First-principles data

V<sub>9</sub>W (space group P2<sub>1</sub>/m), (010) slab, slab thickness = 6.3 Å by MACE-MPA-0 (machine-learned potential) => specific surface energy 2.53 J/m2
Hg<sub>2</sub>Sb<sub>2</sub>O<sub>7</sub> pyrochlore, neutral Va<sub>O</sub> (2-fold site), vs. pure elements, 44 atoms/cell by PBEsol => formation enthalpy 2.94 eV
Bi2Te3-type In<sub>2</sub>Te<sub>3</sub>, Ge<sub>Te</sub> (6-fold site), 1-in-21 replacement by r2SCAN+D3(BJ) => density of states N(E) averaged over approximately E<sub>F</sub> ± 0.4 eV 0.407 states/eV per atom
Zr5Pb3Te (space group P63/mcm), Ti substituting for Zr (8-fold site), 1 in 20 by r2SCAN+SOC (remark: doubtful: it includes the strain energy of another functional's geometry) => substitution energy 0.73 eV